Computed values

SevenNet-l3i5 (machine-learned potential) run on Ba₃La₃LuO₉ in R3 finished: bulk modulus B0 = 89 GPa
PBEsol run on KMg2F5 in Immm, on the lattice of KCd2F5 finished: calculated minimum vertical band gap = 5.249 eV
PBEsol run on I₆PbPd in R3̄m, -0.75% (0001) biaxial strain finished: atomic volume = 39.6 A^3/atom
PBEsol run on Cd₂SeSn₃Te₄ in R3m finished: density = 6.846 g/cm³, mean nearest-neighbor separation = 3.027 Å, cell parameter a = 4.332 Å, unit-cell edge length c = 52.39 Å, average distance from the Cd site to its 6 nearest neighbors = 3.016 Å
M06-SX run on NiS2 in P-3m1 finished: calculated band-gap energy = 0.00 eV; vs experiment: NiS2 (Pa-3): band gap 0.27 eV
r2SCAN run on AgRh₈ in I4/mmm finished: calculated band-gap energy = 0.00 eV
r2SCAN run on AlC₂Nb₄Zn in P6̄m2 finished: D(E) averaged from about 0.2 eV below to about 0.2 eV above EF = 0.454 states/eV per atom
HSE06 run on MoO₁₂Y₆ in R3̄ finished: calculated band-gap energy = 3.84 eV
PET-OMat-S (machine-learned potential) run on Al₂AsInSb₂ in Cm finished: lowest ω_opt(Γ) (< 0 if imaginary) = 51.17 cm^-1
LDA run on ordered Sn₀.₇₅Ge₀.₂₅O₂ in Pmmm finished: mh* (harmonic average over directions) = 1.621 m_e
HSE06 run on BrF₃Rb₄ in Pmmm, at the lattice parameters of Cs₄F₃Br finished: mean nearest-neighbor separation = 3.055 Å, average Rb-site bond length (first coordination sphere) = 3.162 Å
r2SCAN run on Tl2MnSiSe4 in I-42m finished: atomic volume = 26.8 A^3/atom
PBEsol run on Al₂FeRh₃ in P4/mmm finished: D(E) averaged from about 0.2 eV below to about 0.2 eV above EF = 0.510 states/eV per atom, electron spin polarization in an energy window around EF = -65.83 %, G_Hill = 101.5 GPa, Hill Young's modulus EH = 263.4 GPa, C11 = 313.2 GPa, C12 = 160.0 GPa
PBEsol run on CrInTe4 in P2/m finished: density = 6.897 g/cm³, mean nearest-neighbor separation = 2.701 Å, cell parameter a = 5.761 Å, lattice constant b = 3.842 Å, unit-cell edge length c = 7.431 Å, conventional-cell β = 97.56 °
optB86b-vdW run on Ba₂OTe in P4/nmm finished: energy at which optical absorption first reaches 10 per micrometre = 2.819 eV, R at 589 nm = 21.81 %, refractive index at 589 nm = 2.749, imaginary refractive index (589 nm) = 0.100, refractive index at 193 nm = 1.653, imaginary refractive index (193 nm) = 1.935
r2SCAN run on MgNa₂SnTe₄ in I4̄ (remark: doubtful: it relaxed to a cell whose proportions differ from the given one's by over 8%) finished: CBM effective mass = 0.80 m_e